Simulation summary

formula, space group, functional, distance between the nearest silicon and oxygen atoms [Å], distance between the nearest vanadium and oxygen atoms [Å]
O3SiV, "C2/c, No. 15", r²SCAN+U, 1.58, 2.09